First-principles data

tetragonal Ge1 Hf1 Y1 (#129), substitutional Sc impurity at the Hf site, 1 of 8 replaced
functional: mBEEF
remark: doubtful: it includes the strain energy of another functional's geometry
substitution energy: 0.0 eV

tetragonal Cr1 Fe1 Rh14 (#123), substitutional Pt impurity at the Rh site (site 2 of 5), 1 of 28 replaced
functional: r²SCAN
remark: doubtful
lattice parameter a: 5.367 Å
cell length c: 7.590 Å
average bond length at the dopant site (12 nearest neighbors): 2.710 Å
change in cell volume per atom: 0.326 %

VIr2Al8 (Immm), (001) surface, 11.1 Å film
functional: HISS+SOC
density of states within about 0.2 eV of the Fermi energy: 0.262 states/eV per atom

(0001) rhombohedral Ga4 Mn3 surface (#166), 6.5 Å thick layer
functional: GGA-PBEsol
work function Φ: 4.7 eV

tetragonal Au4 Ge1 Sr5 (#123), substitutional Ba impurity at the Sr site (site 3 of 3), 1 of 20 replaced
functional: r²SCAN
lattice parameter a: 3.801 Å
cell length c: 19.38 Å
average bond length at the dopant site (8 nearest neighbors): 3.438 Å
change in cell volume per atom: 0.757 %

rhombohedral Fe1 O6 Rb2 Se2 (#166), neutral Fe-on-Se antisite, relative to the pure elements, supercell of 44 atoms
functional: MS0
remark: doubtful: it includes the strain energy of another functional's geometry
E_form: -1.5 eV

zincblende HgSe (#216), substitutional Cu impurity at the Hg site, 1 of 16 replaced
functional: HSE
remark: doubtful: it includes the strain energy of another functional's geometry
substitution energy: 0.7 eV

TaW5Mo2 (Pbam), neutral Ta vacancy, 32-atom cell
functional: r²SCAN+D3(BJ)-ATM
density of states within about 0.4 eV of the Fermi energy: 0.539 states/eV per atom

cubic Fe3 Pt1 (#223), substitutional W impurity at the Fe site, 1 of 24 replaced
functional: r²SCAN
density of states within about 0.4 eV of the Fermi energy: 0.536 states/eV per atom
spin polarisation of the electronic states near the Fermi level: -45.10 %
total magnetic moment per cell: 69.42 μB
largest on-site spin moment: 3.102 μB

rhombohedral Mn1 S2 (#166)
functional: LDA
remark: doubtful: it relaxed to a cell whose proportions differ from the given one's by over 8%
density of states within about 0.2 eV of the Fermi energy: 0.544 states/eV per atom
Fermi-surface average of v_F: 3.081 10⁵ m/s
spin polarisation of the electronic states near the Fermi level: -17.11 %
largest on-site spin moment: 2.327 μB
MCA energy (positive for easy-axis anisotropy): -0.068 meV per atom
K_MCA (> 0 for an easy axis): -0.626 MJ/m³
expt.: Mn1 S2 (pyrite, Pa-3): ordered moment 5 μB (for Mn)

triclinic Al1 As3 Ga4 In1 N3 (#1)
functional: LDA
remark: doubtful: it includes the strain energy of another functional's geometry
enthalpy of mixing ΔH_mix from the P3 end members InGa4AlN6 and InGa4AlAs6: 175.8 meV per atom

δ-Al3Ni2, substitutional Ag impurity at the Ni site, 1 of 12 replaced
functional: r²SCAN
density of states within about 0.4 eV of the Fermi energy: 0.258 states/eV per atom

tetragonal Al1 Bi1 La6 (#123), neutral Bi vacancy, relative to the pure elements, supercell of 32 atoms
functional: r²SCAN
E_form: 3.9 eV

monoclinic In3 O6 Sn2 Ti1 (#12)
functional: r²SCAN
Sn–neighbour distance averaged over the 2 closest atoms: 2.280 Å
Ti–neighbour distance averaged over the 2 closest atoms: 1.977 Å

Ir2In3 (P-3m1), (0001) surface, 16.5 Å film
functional: r²SCAN
mean NN distance: 2.729 Å
slab thickness between the outermost nuclei: 14.91 Å
shortest interatomic distance: 2.707 Å

Cs2InCrI2Cl4 (I4/mmm)
functional: LDA
largest on-site spin moment: 3.236 μB